tetragonal YSc$_2$AlO in P4/mmm, no. 123 was studied in r²SCAN, where its interband ε2 (0.5 eV) equals 0.11, its interband ε2 (0.75 eV) equals 6.2, its interband ε2 (1 eV) equals 13, its interband ε2 (1.25 eV) equals 18, its interband ε2 (1.5 eV) equals 24 and its interband ε2 (2 eV) equals 26.

Within r²SCAN, orthorhombic La$_2$MgFe$_2$ in Cmmm, no. 65 is found to have an interband ε2 (0.5 eV) of 42, an interband ε2 (0.75 eV) of 36, an interband ε2 (1 eV) of 35, an interband ε2 (1.25 eV) of 33, an interband ε2 (1.5 eV) of 26 and an interband ε2 (2 eV) of 18.

Within r²SCAN, Zr2GeC MAX phase in P63/mmc is found to have an interband ε2 (3 eV) of 13 and an interband ε2 (5 eV) of 8.3.

AgTeSe in R3m was studied in r2SCAN+rVV10, where its interband ε2 (3 eV) equals 7.9 and its interband ε2 (5 eV) equals 4.8.

Within r²SCAN, Cr2Ni5Rh in Immm is found to have an interband ε2 (0.5 eV) of 110, an interband ε2 (0.75 eV) of 61, an interband ε2 (1 eV) of 45, an interband ε2 (1.25 eV) of 36, an interband ε2 (1.5 eV) of 30 and an interband ε2 (2 eV) of 26.

PrRh₄B₄ in P4₂/nmc was studied in r²SCAN, where its interband ε2 (3 eV) equals 14 and its interband ε2 (5 eV) equals 9.6.

orthorhombic Y$_2$Ni$_3$Al$_9$ in Cmcm, no. 63 was studied in r²SCAN, where its interband ε2 (0.5 eV) equals 30, its interband ε2 (0.75 eV) equals 27, its interband ε2 (1 eV) equals 29, its interband ε2 (1.25 eV) equals 29, its interband ε2 (1.5 eV) equals 31 and its interband ε2 (2 eV) equals 31.

rhombohedral CaPtAl$_2$ in R3m, no. 160 was studied in r²SCAN, where its interband ε2 (3 eV) equals 4.8 and its interband ε2 (5 eV) equals 7.4.